We ran r²SCAN+rVV10//rev-vdW-DF2 on the decomposition of surface-bound WO2Br2 to surface-bound WO2Br and bromine adatom on W(110) (remark: the same calculation in rev-vdW-DF2 missed its lab check; a bond is so stretched that an adsorbate may be little more than its pieces) and found that its barrier height from the adsorbed reactant to the transition state is 0.38 eV.
We ran PBE0-D3(BJ)//ωB97X-D3(BJ) on the gas-phase dissociation Hf(MeCp)2 → Hf(MeCp) + MeCp (remark: not checked against measurements; a ground state's spin is unsure) and found that its ΔE_diss(0 K) is 4.56 eV.
When an ordered monolayer of the phosphonic acid C12H27O3P (R-PO(OH)2 → RPO3* + H2, R = dodecyl) on clean copper (100) surface is calculated with r²SCAN+rVV10 on rev-vdW-DF2 geometries (remark: not checked against measurements; a small difference, which magnifies errors), the grafting energy per additional molecule between grafting densities of 3.94 and 4.51 nm⁻² (negative = favourable) is -0.4 eV and the grafting energy per additional molecule between grafting densities of 4.51 and 5.26 nm⁻² (negative = favourable) is 2.0 eV.
When the gas-phase dissociation ReO2(NMe2) → ReO(NMe2) + O is calculated with CCSD(T)//ωB97X-D3(BJ) (remark: not checked against measurements; some of this molecule's thresholds have a large triples correction), the ΔE_diss(0 K) is 7.36 eV.